vdW-DF-cx run on MoSe8V2W (space group Cm), -2.4% biaxial strain in the (100) plane, other dimensions held finished: electronic DOS in a window of about ±0.4 eV centered on the Fermi energy = 0.423 states/eV per atom
PBEsol run on Ni3Ti (space group P21/m) finished: electronic DOS in a window of about ±0.4 eV centered on the Fermi energy = 0.889 states/eV per atom
PBEsol run on ZrMoSi (space group Pnma), +1.5% biaxial strain in the (001) plane, other dimensions held finished: electronic DOS in a window of about ±0.4 eV centered on the Fermi energy = 0.487 states/eV per atom, ΔE vs. the undeformed cell = 9.743 meV/atom, average of the two in-plane principal stresses (tension taken as positive) = 6.255 GPa
rev-vdW-DF2 run on Hf2Sn3Te10 (space group P-3m1), -1% biaxial strain in the (0001) plane finished: electronic DOS in a window of about ±0.4 eV centered on the Fermi energy = 0.460 states/eV per atom, ΔE vs. the undeformed cell = 1.653 meV/atom, average of the two in-plane principal stresses (tension taken as positive) = -0.693 GPa
HSE12s run on CoFeMn (space group Pnma), +2% uniaxial strain along [010], other dimensions held finished: electronic DOS in a window of about ±0.4 eV centered on the Fermi energy = 0.613 states/eV per atom, ΔE vs. the undeformed cell = 3.586 meV/atom, axial stress under uniaxial loading (tensile positive) = 5.518 GPa
mBEEF run on Al4As4GaInSb2 (space group C2/m) finished: electronic DOS in a window of about ±0.4 eV centered on the Fermi energy = 0.408 states/eV per atom
LDA run on Cr2N4TiZr (space group C2/m), spins up-up-down finished: electronic DOS in a window of about ±0.4 eV centered on the Fermi energy = 0.635 states/eV per atom, spin polarization P close to the Fermi level = -0.87 %, maximum local spin moment = 1.663 μ_B
PBEsol run on C6Cu3FeN6 (space group P-31m), on the lattice of FeAg3C6N6 finished: electronic DOS in a window of about ±0.4 eV centered on the Fermi energy = 0.479 states/eV per atom, spin polarization P close to the Fermi level = -44.37 %, maximum local spin moment = 0.601 μ_B
PBEsol run on Mo2Ru7Co3 (space group Pm), +2.25% shear strain between [100] and [010] finished: electronic DOS in a window of about ±0.4 eV centered on the Fermi energy = 0.918 states/eV per atom, spin polarization P close to the Fermi level = -0.49 %, maximum local spin moment = 0.516 μ_B, ΔE vs. the undeformed cell = 3.348 meV/atom, shear stress = 3.712 GPa
LDA run on Co6NiTi5 (space group Immm) finished: electronic DOS in a window of about ±0.4 eV centered on the Fermi energy = 0.823 states/eV per atom
PBEsol run on Y4In2O (space group P21/m), -2% biaxial strain in the (001) plane finished: electronic DOS in a window of about ±0.4 eV centered on the Fermi energy = 0.741 states/eV per atom, ΔE vs. the undeformed cell = 6.039 meV/atom, average of the two in-plane principal stresses (tension taken as positive) = -1.821 GPa
HSE06 run on Y6AsS4 (space group Cmcm), on the lattice of Sc6AsS4 finished: electronic DOS in a window of about ±0.4 eV centered on the Fermi energy = 0.393 states/eV per atom
r²SCAN run on Hf2MoN6Nb3 (space group Amm2), -2% biaxial strain in the (001) plane finished: electronic DOS in a window of about ±0.4 eV centered on the Fermi energy = 0.331 states/eV per atom, ΔE vs. the undeformed cell = 18.47 meV/atom, average of the two in-plane principal stresses (tension taken as positive) = -13.77 GPa
PBEsol run on Al10Co3NiTi2 (space group Amm2) finished: electronic DOS in a window of about ±0.4 eV centered on the Fermi energy = 0.459 states/eV per atom
r²SCAN run on Ba4ZrTaRu2O12 (space group R-3m), +1% biaxial strain in the (0001) plane finished: electronic DOS in a window of about ±0.4 eV centered on the Fermi energy = 0.223 states/eV per atom, spin polarization P close to the Fermi level = -99.26 %, maximum local spin moment = 0.954 μ_B, ΔE vs. the undeformed cell = 2.073 meV/atom, average of the two in-plane principal stresses (tension taken as positive) = 2.279 GPa
HSE06 run on tungsten dioxide (space group Pbcn), on the lattice of TiO2 finished: electronic DOS in a window of about ±0.4 eV centered on the Fermi energy = 0.152 states/eV per atom
HSE06 run on LaScNb2Si2 (space group Ima2), on the lattice of LuScNb2Si2 finished: electronic DOS in a window of about ±0.4 eV centered on the Fermi energy = 0.538 states/eV per atom
HISS run on Ta6Te (space group C2/c) finished: electronic DOS in a window of about ±0.4 eV centered on the Fermi energy = 0.417 states/eV per atom
r²SCAN run on AgAsSb (space group P213), at 1 GPa finished: electronic DOS in a window of about ±0.4 eV centered on the Fermi energy = 0.436 states/eV per atom
PBEsol run on HfFe4Al8 (space group I4/mmm) finished: electronic DOS in a window of about ±0.4 eV centered on the Fermi energy = 0.539 states/eV per atom, spin polarization P close to the Fermi level = -17.88 %, maximum local spin moment = 1.265 μ_B, magnetocrystalline anisotropy energy E_MCA (positive favors an easy axis) = -0.097 meV/atom, volumetric magnetocrystalline anisotropy K_mc (positive for easy axis, negative for easy plane) = -1.137 MJ/m³, orbital moment m_orb of the most strongly magnetic element = 0.033 μ_B
PBEsol run on MnPd9Ta2 (space group P4/mmm) finished: electronic DOS in a window of about ±0.4 eV centered on the Fermi energy = 0.544 states/eV per atom, spin polarization P close to the Fermi level = 1.46 %, shear modulus (VRH average) = 96.21 GPa, E_VRH = 250.6 GPa, elastic constant C11 = 306.7 GPa, elastic constant C12 = 169.9 GPa
r²SCAN run on CaLa3Pt2Si2 (space group P1) finished: electronic DOS in a window of about ±0.4 eV centered on the Fermi energy = 0.694 states/eV per atom
r²SCAN run on AsAuSb (space group P213) finished: electronic DOS in a window of about ±0.4 eV centered on the Fermi energy = 0.387 states/eV per atom
mTASK run on HfIr3Ta2Zn6 (space group Cmm2) finished: electronic DOS in a window of about ±0.4 eV centered on the Fermi energy = 0.385 states/eV per atom